Simulation summary

Q: What does DFT (r2SCAN) give for LaCd$_{2}$ in P6/mmm, hexagonal?
A: The formation enthalpy is -0.42 eV per atom.

Task: estimate the DFT (PBE) result for Rb3IrO4 in Pmn21.
Answer: formation enthalpy -1.19 eV per atom

Q: What does r²SCAN+rVV10 give for HgSiF6 in R-3?
A: The formation enthalpy is -2.78 eV per atom.

Task: estimate the r²SCAN+rVV10 result for Sr2GaOsO6 in R-3m.
Answer: formation enthalpy -2.35 eV per atom

Task: estimate the vdW-DF3-opt2 result for GeAs$_{2}$Te$_{4}$ in C2/m, monoclinic.
Answer: formation enthalpy -0.03 eV per atom

Task: estimate the DFT (r2SCAN) result for K$_{2}$Pb$_{2}$O$_{3}$ in I2$_{1}$3, cubic.
Answer: formation enthalpy -1.42 eV per atom

Q: What does DFT (r2SCAN) give for Y$_{3}$Ni$_{13}$B$_{2}$ in P6/mmm, hexagonal?
A: The formation enthalpy is -0.41 eV per atom.

Task: estimate the DFT (r2SCAN) result for RbK4NaO3 in P4/nmm.
Answer: formation enthalpy -1.15 eV per atom

Q: What does DFT (r2SCAN) give for Li2Ni3O6 in C2/m?
A: The formation enthalpy is -1.39 eV per atom.

Q: What does DFT (PBE) give for palmierite-type Ba$_{3}$Nb$_{2}$O$_{8}$?
A: The formation enthalpy is -2.92 eV per atom.

Q: What does DFT (r2SCAN) give for HfCo$_{2}$OsB$_{2}$ in P6/mmm, hexagonal?
A: The formation enthalpy is -0.47 eV per atom.

Q: What does r²SCAN+U give for LiFeSi$_{2}$O$_{6}$ in P3$_{2}$, trigonal?
A: The formation enthalpy is -2.51 eV per atom.